[PBEsol ΔSCF on r2SCAN+rVV10 geometries] dried amorphous SiO2, with strained, exposed Si and 1.4 free OH per nm², N atom (bonded to N and C, and to Si of the surface) of intact adsorbed benzotriazole, coverage 0.69 per nm² (remark: not checked against measurements; one small patch, and a learned potential made the glass; the surface is metastable, as it has a lower form): core-level N 1s binding-energy shift (relative to N bonded to N and C in gaseous benzotriazole) = 2.33 eV